| crystal | case | theory | remark | E_des of the etch product [eV] |
|---|---|---|---|---|
| α-AlF3(01-12) at its sixfold site | reaction Al(OiPr)2* + F* → Al vacancy + AlF(OiPr)2(g) at a top Al atom (originally bonded to 6 F), 1.92 nm² cell | rev-vdW-DF2//r2SCAN+rVV10 | not checked against measurements; a state may be metastable | 5.32 |